Computed values

Within HSE06+D3, orthorhombic Ga₁₁N₁₁HF (space group Pmn2₁, orthorhombic) is found to have a calculated fundamental gap including spin–orbit effects of 3.47 eV, a theoretical density of 5.94 g/cc and an E_compound − E_competing phases of 11 meV atom⁻¹.
monoclinic CeY₂Nb₃O₁₂ (space group C2/c, monoclinic) was studied in HSE06 hybrid DFT, where its calculated fundamental gap including spin–orbit effects equals 2.69 eV.
Within r²SCANh, monoclinic Mg₂₄IrMo₆ReN₃₂ (space group Cm, monoclinic) is found to have a calculated fundamental gap including spin–orbit effects of 1.24 eV, a theoretical density of 4.05 g/cc and an E_compound − E_competing phases of 37 meV atom⁻¹.
Within HSE06 hybrid DFT, cubic Cd₁₆PdTe₁₆ (space group I4̄3m, cubic) is found to have a calculated fundamental gap including spin–orbit effects of 1.09 eV.
triclinic PtW₈O₂₃ (space group P1, triclinic) was studied in HSE06 hybrid DFT, where its calculated fundamental gap including spin–orbit effects equals 1.06 eV, its theoretical density equals 7.45 g/cc and its E_compound − E_competing phases equals 101 meV atom⁻¹.
Within HSE06 hybrid DFT, tetragonal NaLiMg₄Ga₂Te₈ (space group P4̄2m, tetragonal) is found to have a calculated fundamental gap including spin–orbit effects of 2.46 eV.
tetragonal Zn₁₄AuInS₁₆ (space group I4̄2m, tetragonal) was studied in r²SCANh, where its calculated fundamental gap including spin–orbit effects equals 2.17 eV, its theoretical density equals 4.49 g/cc and its E_compound − E_competing phases equals 35 meV atom⁻¹.
Within HSE06 hybrid DFT, orthorhombic BiHf₇Si₇BO₃₂ (space group Pmm2, orthorhombic) is found to have a calculated fundamental gap including spin–orbit effects of 1.71 eV.
Rb12Zn17SnS24 (space group C2) was studied in HSE06 hybrid DFT, where its calculated fundamental gap including spin–orbit effects equals 2.70 eV.
Within HSE06 hybrid DFT, AgCu9Be5Si5Te20 (space group I-4) is found to have a calculated fundamental gap including spin–orbit effects of 1.14 eV.
rhombohedral HgZn₆Ge₇F₄₂ (space group R3̄, rhombohedral) was studied in HSE06 hybrid DFT, where its calculated fundamental gap including spin–orbit effects equals 5.97 eV.
Ba4Ti11O26 (space group P1) was studied in HSE06 hybrid DFT, where its calculated fundamental gap including spin–orbit effects equals 4.19 eV.
monoclinic La₄W₆O₂₃F (space group Pc, monoclinic) was studied in HSE06 hybrid DFT, where its calculated fundamental gap including spin–orbit effects equals 2.13 eV, its theoretical density equals 6.51 g/cc and its E_compound − E_competing phases equals 29 meV atom⁻¹.
Within HSE06 hybrid DFT, triclinic K₁₂BaY₁₃BiS₂₅ (space group P1, triclinic) is found to have a calculated fundamental gap including spin–orbit effects of 1.44 eV.
Within HSE06+D3, tetragonal TlAl₇P₈S₃₂ (space group I4̄, tetragonal) is found to have a calculated fundamental gap including spin–orbit effects of 3.06 eV, a theoretical density of 2.69 g/cc and an E_compound − E_competing phases of 23 meV atom⁻¹.
Within HSE06 hybrid DFT, monoclinic Cu₄Si₄As₄SeS₃ (space group Pm, monoclinic) is found to have a calculated fundamental gap including spin–orbit effects of 1.22 eV, a theoretical density of 4.43 g/cc and an E_compound − E_competing phases of 2 meV atom⁻¹.
tetragonal Li₂TlZn₄GaS₈ (space group P4̄2m, tetragonal) was studied in HSE06 hybrid DFT, where its calculated fundamental gap including spin–orbit effects equals 2.78 eV.
triclinic Sn₇Ge₁₅IrSbO₄₈ (space group P1, triclinic) was studied in r²SCANh, where its calculated fundamental gap including spin–orbit effects equals 1.45 eV, its theoretical density equals 5.24 g/cc and its E_compound − E_competing phases equals 100 meV atom⁻¹.
Within HSE06 hybrid DFT, monoclinic TlHo₂(AsO₄)₃ (space group C2/c, monoclinic) (remark: 4f levels left out) is found to have a calculated fundamental gap including spin–orbit effects of 3.49 eV.
rhombohedral W₆MoSi₁₄N₂₈ (space group R3, rhombohedral) was studied in HSE06 hybrid DFT, where its calculated fundamental gap including spin–orbit effects equals 2.52 eV.
triclinic Na₇AgSi₈O₈N₈ (space group P1, triclinic) was studied in HSE06 hybrid DFT, where its calculated fundamental gap including spin–orbit effects equals 4.54 eV.
La8RhTi7Nb7MoO48 (space group P1) was studied in r²SCANh, where its calculated fundamental gap including spin–orbit effects equals 1.93 eV, its theoretical density equals 5.63 g/cc and its E_compound − E_competing phases equals 19 meV atom⁻¹.
Within HSE06 hybrid DFT, triclinic AgSc₁₅O₁₆(SeO₃)₈ (space group P1, triclinic) is found to have a calculated fundamental gap including spin–orbit effects of 2.13 eV.
Within HSE06 hybrid DFT, tetragonal Ga₇Se₁₀ (space group I4̄, tetragonal) is found to have a calculated fundamental gap including spin–orbit effects of 0.82 eV.
monoclinic In₈Ga₂₄BiP₃₁ (space group Cm, monoclinic) was studied in r²SCANh, where its calculated fundamental gap including spin–orbit effects equals 0.93 eV, its theoretical density equals 4.48 g/cc and its E_compound − E_competing phases equals 74 meV atom⁻¹.
Within HSE06 hybrid DFT, tetragonal In₈Ga₃AlAs₁₂ (space group I4̄, tetragonal) is found to have a calculated fundamental gap including spin–orbit effects of 0.60 eV, a theoretical density of 5.37 g/cc and an E_compound − E_competing phases of 10 meV atom⁻¹.
Within HSE06+D3, triclinic Au₄PaSb₃P₈F₄₈ (space group P1̄, triclinic) is found to have a calculated fundamental gap including spin–orbit effects of 4.89 eV, a theoretical density of 4.00 g/cc and an E_compound − E_competing phases of 128 meV atom⁻¹.
monoclinic Lu₁₅AgTi₁₆O₅₆ (space group C2/m, monoclinic) was studied in HSE06 hybrid DFT, where its calculated fundamental gap including spin–orbit effects equals 1.99 eV.
Within HSE06 hybrid DFT, Be9Al22Si9As40 (space group P2) is found to have a calculated fundamental gap including spin–orbit effects of 0.80 eV, a theoretical density of 3.86 g/cc and an E_compound − E_competing phases of 34 meV atom⁻¹.
Within r²SCANh, orthorhombic Pb₇PdTi₁₆O₄₀ (space group Amm2, orthorhombic) is found to have a calculated fundamental gap including spin–orbit effects of 2.96 eV and a theoretical density of 5.55 g/cc.
Within r²SCANh, tetragonal Cu₄Mg₈Al₃GeSe₁₆ (space group P4̄2m, tetragonal) is found to have a calculated fundamental gap including spin–orbit effects of 0.82 eV, a theoretical density of 4.01 g/cc and an E_compound − E_competing phases of 42 meV atom⁻¹.
Within HSEsol, monoclinic Pb₁₆PdZr₃Ti₁₂O₄₈ (space group Pm, monoclinic) is found to have a calculated fundamental gap including spin–orbit effects of 2.86 eV, a theoretical density of 8.05 g/cc and an E_compound − E_competing phases of 40 meV atom⁻¹.